First-principles data

With r2SCAN on HSE06 geometries, we obtain for Co on La's site in hexagonal La2O3 [P-3m1] (charge -2, spin 1, about C1 symmetry, nucleus: La with 7 O at 2.37 to 2.71 Å and 1 Co at 3.10 Å, 3.1 Å from the atom with the most spin) an integrated spin magnetization in the atom's Voronoi volume of -0.013 electrons.

Calculations on vanadium (V, which isn't a vacancy) on Si's site next to interstitial H in 4H-SiC [P63mc] (4H polytype, charge -2, spin 1, on the quasi-cubic site of Si, about Cs symmetry, nucleus: Si with 4 C at 1.82 to 1.91 Å, 3.08 Å from the atom with the most spin, mean of 2 alike) with DD-PBE0 on HSE06 geometries yield an integrated spin magnetization in the atom's Voronoi volume of 0.006 electrons.

With DD-PBE0 on HSE06 geometries, we obtain for Cr_Ge in diamond-cubic Ge (at the measured lattice, charge 0, spin 1, about Td symmetry, nucleus: Ge with 4 Ge at 2.45 Å, 7.97 Å from the atom with the most spin, mean of 12 alike) (remark: may be spin-contaminated) an integrated spin magnetization in the atom's Voronoi volume of -0.008 electrons.

Calculations on Cr_Zr in monoclinic ZrO2 [P21/c] (charge 0, spin 1, about C1 symmetry, nucleus: Cr with 6 O at 1.79 to 2.33 Å, part of the defect and with the most spin) with hybrid DFT (HSE06) yield an integrated spin magnetization in the atom's Voronoi volume of 2.062 electrons, an atomic s spin population ρs (PAW sphere) of 0.020 electrons, an integrated p spin density inside the atomic PAW sphere of 0.017 electrons and a d-projected spin magnetization within the atom's PAW sphere of 2.034 electrons.

With r2SCAN on HSE06 geometries, we obtain for a nearest-neighbor Pt_Si–Se_Si pair in diamond cubic Si [Fd-3m] (charge +1, spin 1/2, about C1 symmetry, nucleus: Se with 3 Si at 2.43 Å and 1 Pt at 2.52 Å, part of the defect, 2.52 Å from the atom with the most spin) (remark: sensitive to the k-mesh) an integrated spin magnetization in the atom's Voronoi volume of 0.014 electrons.

Calculations on Nb on Si's site in β-Si3N4 [P63/m] (charge -1, spin 1, about Cs symmetry, nucleus: Si with 4 N at 1.69 to 1.75 Å, 3.34 Å from the atom with the most spin, mean of 2 alike) with DD-PBE0 on HSE06 geometries yield an integrated spin magnetization in the atom's Voronoi volume of 0.010 electrons.

With PBEsol on HSE06 geometries, we obtain for a nearest-neighbor S_O–S_O pair in beta-Ga2O3 [C2/m] (charge +1, spin 1/2, on the O site with 3 Ga at a mean 1.91 Å and the O site with 3 Ga at a mean 1.91 Å, about Ci symmetry, nucleus: Ga with 4 O at 1.83 to 1.86 Å, 4.77 Å from the atom with the most spin, mean of 2 alike) (remark: this charge is never the stable one) an integrated spin magnetization in the atom's Voronoi volume of 0.003 electrons.

Calculations on N on O's site next to Sc on Hf's site in monoclinic HfO2 [P21/c] (charge +1, spin 1/2, on the O site with 3 Hf at a mean 2.08 Å, about C1 symmetry, nucleus: Hf with 7 O at 2.03 to 2.25 Å, 3.09 Å from the atom with the most spin) with DD-PBE0 on HSE06 geometries yield an integrated spin magnetization in the atom's Voronoi volume of 0.010 electrons.